First-principles data

## amorphous Ga-Zn mixed oxide with a molar Ga-to-Zn ratio of 5:1, O atom (bonded to 3 Ga; 3.85 Å from the defect) at interstitial H (charge +1; as a hydroxyl; nearest metals Zn at 2.4 Å, Ga at 2.6 Å, Ga at 2.6 Å, Zn at 2.8 Å and Zn at 2.8 Å)
DFT-r2SCAN results
remark: not checked against measurements; a learned potential made the glass; without the cell's charged background, about 0.2 eV higher per unit of positive charge; with the core hole its sign may differ
initial-state O 1s binding-energy shift (relative to its element's mean in the defect-free film): -0.28 eV
initial-state O 1s binding-energy shift (relative to the same atom without the defect): 0.02 eV

## gas-phase reaction Hf(nPr)4 → Hf(nPr)3 + nPr
r2SCAN-D4//PBE0-D3(BJ) results
remark: not checked against measurements
bond dissociation enthalpy at 298 K: 296.0 kJ/mol

## aqueous-phase Si–F bond scission in Si(OH)3-F by water (aided by NH3), 3 further explicit waters, etchant at 1 mol/L, associative path
PBE0-D3(BJ)/SMD//B3LYP-D4 results
remark: this method missed its lab check
Gibbs energy of the reactant complex relative to the separated reactants (25 °C): 6.0 kJ/mol
Gibbs energy of the first transition state relative to the separated reactants (Si-O forms, 25 °C): 38.3 kJ/mol
Gibbs energy of the first intermediate relative to the separated reactants (adduct, 25 °C): 22.1 kJ/mol
Gibbs energy of the second transition state relative to the separated reactants (H transfer, 25 °C): 28.3 kJ/mol
Gibbs energy of the second intermediate relative to the separated reactants (adduct, 25 °C): 10.8 kJ/mol
Gibbs energy of the third transition state relative to the separated reactants (Si-F breaks, 25 °C): 30.9 kJ/mol

## a-InGaZnO (In:Ga:Zn = 2:1:1), Zn atom (bonded to 4 O; 2.30 Å from the defect) at interstitial H (charge -1; as H on metal; nearest metals In at 1.8 Å, Zn at 1.9 Å, Zn at 1.9 Å, Zn at 2.3 Å and Ga at 3.2 Å)
HSE06 on r2SCAN geometries results
remark: such values missed their lab check; a learned potential made the glass; usually not the lowest form at this charge
quadrupole coupling C_Q of ⁶⁷Zn: 15.6 MHz

## an isolated pair of neutral Ne and Ni atoms, lowest electronic state found, positive if the Ni end is positive
scalar-relativistic r2SCAN results
dipole moment (0.15 Å apart): -1.76 D
dipole moment (0.2 Å apart): -1.12 D
dipole moment (0.25 Å apart): -0.56 D
dipole moment (0.3 Å apart): 1.29 D
dipole moment (0.35 Å apart): 1.39 D
dipole moment (0.4 Å apart): 0.68 D

## glassy InGaZnO4, O atom (bonded to 2 In and 1 Zn; 3.99 Å from the defect) at an O vacancy (charge +2; the missing O was bonded to 3 In and 1 Zn; nearest metals In at 2.2 Å, In at 2.4 Å, Zn at 2.5 Å, In at 2.5 Å and Zn at 3.1 Å)
DFT-r2SCAN results
remark: such values missed their lab check; a learned potential made the glass
quadrupole coupling C_Q of ¹⁷O: 4.27 MHz
field-gradient asymmetry η: 0.37

## missing O atom near the interface of Al2O3 with 4H-SiC(0001), 2.2 Å into the amorphous Al2O3 from interface 2, the C face, (000-1), of 4H-SiC against Al2O3, at a site bonded to 3 Al
DFT-HSE06 results
remark: one site in one model; this method missed its lab check
isotropic Al-27 hyperfine coupling of the atom with the most spin (charge state +1): 563.7 MHz

## Hf0.5Zr0.5O2:Ga (Pca2₁, 6.25% cation-site substitution, 1.56% of O sites vacant for charge balance), (001) film at +1% biaxial strain, one quasi-random Hf15Zr15Ga2O63 cell, uniform polarization reversal through the tetragonal structure
HSE06 on r2SCAN+rVV10 geometries results
remark: not checked against measurements; the tetragonal structure is distorted
switching barrier: 36.4 meV per formula unit

## native oxide of Co metal (wurtzite CoO(0001) model, 5.7 bridging OH groups per nm²), reaction O-H* + RuCp2 → O-Ru(C5H5)* + CpH (RuCp2 = bis(cyclopentadienyl)ruthenium), 1.40 nm² cell, gas at 10 Pa
transition-state theory on rev-vdW-DF2//r2SCAN+rVV10 results
remark: this method missed its lab check on sticking probabilities; this method nearly closes the oxide's gap; with estimated vibrations
log10 of the rate constant of the reaction from the adsorbed state in s⁻¹ (250 °C): -2.6

## the reaction Mo(N(CH3)2)* → Mo(CH3NCH2)* + H* on Si-terminated tetragonal MoSi2(112)
harmonic transition-state theory on RPBE//rev-vdW-DF2 results
remark: the barrier may be too low, as DFT didn't follow the whole path
log10 of the forward rate constant in s⁻¹ (200 °C): 7.5
log10 of the forward rate constant in s⁻¹ (300 °C): 8.4
log10 of the forward rate constant in s⁻¹ (400 °C): 9.1
log10 of the backward rate constant in s⁻¹ (300 °C, per site at unit coverages): 6.1

## zinc-blende AlSb, Mg_Al center, charge -1, no free-carrier scattering, 1e20 defects/cm³
PBEsol (partly with r2SCAN force constants) + T-matrix and Boltzmann transport results
remark: the same calculation in r2SCAN missed its lab check on dopants that give free carriers
lattice thermal conductivity at 300 K (with only the defect's mass change): 40.5 W/(m K)

## isolated In adatom on H-covered Si(111) (H bound 1:1 to the top-layer Si atoms)
r2SCAN+rVV10 results
remark: a lower site between the capping atoms may have been missed
distance to the nearest H atom (at its lowest site): 2.54 Å
height above the clean surface's outermost atom (at its lowest site): 0.72 Å
Bader charge (at its lowest site): 0.50 e
magnitude of its Hirshfeld spin moment (at its lowest site): 0.26 μB

## isolated neutral P–P diatomic system, lowest electronic state found, relative to the separate atoms
scalar-relativistic CCSD(T) results
remark: not checked against measurements
interaction energy (0.9 Å apart): 91.89 eV
interaction energy (1 Å apart): 61.75 eV
interaction energy (1.1 Å apart): 39.94 eV
interaction energy (1.2 Å apart): 24.00 eV
interaction energy (1.3 Å apart): 12.84 eV
interaction energy (1.4 Å apart): 5.399 eV

## H loss from adsorbed Mo(NH2)(CO)2 to give Mo(NH)(CO)2* and H* on β-Mo2N(001) with Mo/N termination
rev-vdW-DF2 results
remark: this method missed its lab check; the surface itself rearranges
activation barrier from the adsorbed reactant: 1.89 eV

## reactant complex (RC) for the ligand-exchange reaction AlH(CH3)2 + Zn(C2H5)2 → Al(C2H5)(CH3)2 + ZnH(C2H5) in the gas phase, singlet
ωB97X-D3(BJ) results
Al-H distance (bond that the reaction breaks): 1.59 Å
Al-H Mayer bond order (bond that the reaction breaks): 0.96
Zn-C distance (bond that the reaction breaks): 2.05 Å
Zn-C Mayer bond order (bond that the reaction breaks): 0.70
Al-C distance (bond that the reaction forms): 2.28 Å
Al-C Mayer bond order (bond that the reaction forms): 0.35

## a-InGaZnO (In:Ga:Zn = 2:3:1), O atom (bonded to 1 In, 1 Ga and 1 Zn at 1.80 to 2.10 Å), defect-free, quenched sample 1
r2SCAN with semicore states results
remark: such values missed their lab check; a learned potential made the glass
quadrupole coupling C_Q of ¹⁷O: 5.13 MHz

## one F atom replacing one O atom in amorphous In-Ga-Zn oxide (In:Ga:Zn atomic ratio 1:1:4), at an O site originally bonded to Ga at 1.82 Å, Zn at 1.90 Å, Zn at 1.94 Å
DFT-r2SCAN results
remark: a learned potential made the glass; not checked against measurements; one site in one model
transition level below conduction band (+1/-1): -0.59 eV

## O-deficient, Gd-doped monoclinic ZrO2 (P21/c), 6.25% of cation sites holding Gd and 1.56% of O sites empty for charge neutrality, clamped to the polar phase's (001) plane at -2% biaxial strain, in its own lowest orientation, one quasi-random Zr30Gd2O63 cell
r2SCAN+rVV10 results
mean Bader charge of Gd: 2.19 e
mean Bader charge of Zr: 2.67 e
mean Bader charge of O: -1.34 e

## gas-phase dissociative ionization e⁻ + Si2H5(NiPr2) → SiH3SiH2N(CH(CH3)2)CHCH3⁺ + CH3 + 2 e⁻, parent molecule: (diisopropylamino)disilane
PBE0-D3(BJ)//ωB97X-D3(BJ) results
remark: not checked against measurements
thermochemical threshold energy at 0 K: 8.40 eV

## an interstitial H2 molecule in amorphous Ga2O3
DD-PBE0 results
remark: a learned potential made the glass; not checked against measurements
standard deviation over sites beside voids of the lowest single-hop barrier (charge 0, from H2 to one H on metal and a hydroxyl): 0.34 eV
standard deviation over sites beside voids of the lowest single-hop barrier (charge 0, H2 moves to another place): 0.21 eV

## α-cristobalite SiO2(101) with 4.9 single silanols per nm², band of the O-H stretch of weakly hydrogen-bonded OH bonded to Si (one mode per cell) at the reacting site before the step O-H* + Si(nPr)Cl3 → O-Si(nPr)Cl2* + HCl, 1.6 nm² cell
r2SCAN+rVV10 results
remark: not checked against measurements
infrared intensity (per cell, field normal to the surface): 18 km/mol

## W(110)/m-HfO2(010)/W(110) MIM structure with 5.6 added oxygen atoms per nm², W atom (bonded to 2 O at 2.04 to 2.21 Å, 1 N at 2.14 Å and 6 W at 2.69 to 3.25 Å; bonded to the added N; in the electrode's outer plane) at N on O's site (1.7 Å into the monoclinic HfO2(010) from the electrode's outer plane) in a stack
PBEsol ΔSCF on r2SCAN geometries results
remark: atoms' shifts narrowly missed their lab check; one small model of the interface
core-level W 4f7/2 binding energy (from the Fermi level, calibrated to one measured line): 31.70 eV
core-level W 4f binding-energy shift (relative to the mean line inside the electrode without the defect): 0.56 eV
initial-state part of the W 4f shift (relative to the mean line inside the electrode without the defect): 0.69 eV
final-state (screening) part of the W 4f shift (relative to the mean line inside the electrode without the defect): -0.13 eV

## F_O defect in a-In-Ga-O (In/Ga = 1/5), at an O site originally bonded to Ga at 1.84 Å, Ga at 1.90 Å, Ga at 1.98 Å, Fermi level at the conduction band minimum, against ½F2 and ½O2
DFT-r2SCAN results
remark: a learned potential made the glass; not checked against measurements; one site in one model; in a larger cell the conduction band may take its electrons
formation energy (charge -1): 1.15 eV

## free-standing wz-ZnO(10-10) (bulk space group P6_3mc, thickness of 6 cation layers), 2×1 cell, with 1 × (3 O replaced by 2 N) on each face per 34 Å² cell
one-shot HSE06 on r2SCAN+rVV10 orbitals and geometries results
remark: not checked against measurements; the k-mesh can miss a band edge
ionisation energy (mean of both faces): 5.96 eV
electron affinity (mean of both faces): 4.08 eV
calculated band gap (counting any surface states): 1.9 eV

## hydrogenated amorphous silicon carbonitride (SiCN:H) with 39% H (modelled as Si36N22C28H54), reaction Si-H + HBr → Si-Br + H2 of one molecule with one Si-H bond, at one 1.5 Å bond picked for a low transition state, with the attacked Si bonded to 1 H, 2 N and 1 C, and the leaving H to 1 Si
r2SCAN+rVV10 results
remark: this method missed its lab check on reaction energies; the glass is a bond-switching model
reaction energy (from the free gas and the empty glass, with the by-product removed to the gas, negative if favourable): -1.08 eV

## MoH2* dissociation to MoH* + H* at the (111) surface of molybdenum
harmonic transition-state theory on r2SCAN+rVV10//rev-vdW-DF2 results
remark: the same calculation in rev-vdW-DF2 missed its lab check on barriers
log10 of the forward rate constant in s⁻¹ (200 °C): 9.8
log10 of the forward rate constant in s⁻¹ (300 °C): 10.5
log10 of the forward rate constant in s⁻¹ (400 °C): 10.9
log10 of the backward rate constant in s⁻¹ (300 °C, per site at unit coverages): 11.3

## cubic rocksalt (B1) GaN with 8.33% erbium substitution on the cation sublattice, stress-free, one quasi-random Ga44Er4N48 cell
DFT (LDA) results
remark: the same calculation in r2SCAN+rVV10 missed its lab check
energy relative to the wurtzite phase: 727.5 meV per formula unit

## interstitial Cu in amorphous W4N, relaxed from the largest voids, mean over sites
PBEsol on r2SCAN geometries results
remark: the same calculation in r2SCAN missed its lab check; a learned potential made the glass; the glass settled further at some sites; single hops understate the barrier to diffusion
barrier of the easiest single hop: 1.59 eV
solution energy at the easiest hop's saddle (against bulk Cu): 2.68 eV

## atomic fluorine adsorbed on the Ge(100)-(2×1) surface with one SH and one H per dimer, all SH groups on the same side of the dimer row, coverage 0.78 per nm²
ωB97M-V//r2SCAN+rVV10 results
remark: not checked against measurements; a bond of the surface opens
adsorption energy (negative if bound): -3.36 eV
adsorption energy (against half a free F2 molecule): -2.54 eV

## gas-phase addition reaction of MoO2Cl2 with NH3 giving MoO(NH2)(OH)Cl2
ωB97M-V//ωB97X-D3(BJ) results
Eckart tunneling factor at the highest transition state (100 °C): 2.9
Eckart tunneling factor at the highest transition state (200 °C): 1.9
Eckart tunneling factor at the highest transition state (300 °C): 1.5
Eckart tunneling factor at the highest transition state (400 °C): 1.3

## monoclinic ZrO2 (P21/c), (F_i + H_i) complex, charge -1, spin 1/2, about C1 symmetry, nucleus: Zr with 7 O at 2.06 to 2.28 Å, 3.34 Å from the atom with the most spin
DD-PBE0 on HSE06 geometries results
remark: hardly checked against measurements for such a metal; this charge is never the stable one; much of the isotropic part may be the PAW potential's error; the isotropic part is numerically unsure by about 3 MHz; the orbital term is left out, and may be large; the isotropic part lacks core polarization
isotropic ⁹¹Zr hyperfine coupling a: 7.26 MHz

## Sn:HfO2, monoclinic P21/c, with Sn on 3.12% of cation sites and uncompensated V_O on 1.56% of O sites, stress-free, one quasi-random Hf31SnO63 cell
HSE06 on r2SCAN+rVV10 geometries results
remark: not checked against measurements
highest filled level relative to the polar Pca21 phase's (aligned at the anions): 0.03 eV
lowest empty level relative to the polar Pca21 phase's (aligned at the anions): -0.08 eV